DFT results

DFT (r2SCAN) gives YVGe (space group #139) a compression modulus of 88 GPa.
DFT (r2SCAN) predicts that MnCr<sub>2</sub>VTe<sub>6</sub> (space group #148) has a compression modulus of 46 GPa.
DFT (r2SCAN) gives Nb2Fe (space group P42/mnm) a compression modulus of 169 GPa.
DFT (r2SCAN) predicts that LiNiPd<sub>2</sub> (space group #123) has a compression modulus of 114 GPa.
DFT (r2SCAN) predicts that Hf<sub>2</sub>ZrNi<sub>9</sub> (space group #194) has a compression modulus of 196 GPa.
r²SCAN+rVV10 predicts that ZnFe2Te4 (space group I-4) has a compression modulus of 32 GPa.
DFT (r2SCAN) predicts that MgCr<sub>2</sub>Si<sub>2</sub> (space group #139) has a compression modulus of 84 GPa.
DFT (r2SCAN) gives Na<sub>4</sub>WO<sub>5</sub> (space group #2) a compression modulus of 67 GPa.